Calculated properties

DFT-HSE06 predicts that interstitial O near the SiO2/Si0.75Ge0.25(001) interface, with the Si0.75Ge0.25 strained to Si (amorphous SiO2 layer, 2.4 Å away from interface 1, bonded to 2 silicon atom(s) when the charge is 0 and 2 when it is -2) (remark: one site in one model; the defect moves or rebonds away from this site; its depth differs with its charge; this method missed its lab check) has an E_t − E_v (0/-1), Si0.75Ge0.25 of 0.15 eV, a conduction band minimum of Si0.75Ge0.25 minus the (0/-1) charge transition level of 0.76 eV, a (0/-1) charge transition level above the a-SiO2 VBM of 4.25 eV, a trap level (0/-1) below E_C of a-SiO2 of 3.22 eV, an E_t − E_v (-1/-2), Si0.75Ge0.25 of 0.71 eV and a conduction band minimum of Si0.75Ge0.25 minus the (-1/-2) charge transition level of 0.20 eV.